DFT results

Formula & Symmetry & Method & Result \\
\hline
MoPd4Cu & Pmmm & r2SCAN & absorption of a small sphere in water (400 to 700 nm) 9.1 μm²/μm³; absorption of a small sphere in water (700 to 1350 nm) 3.0 μm²/μm³ \\
HfZr3Ag2 & P4mm & r2SCAN & interband ε2 (0.5 eV) 37; interband ε2 (0.75 eV) 42; interband ε2 (1 eV) 32; interband ε2 (1.25 eV) 27; interband ε2 (1.5 eV) 31; interband ε2 (2 eV) 24 \\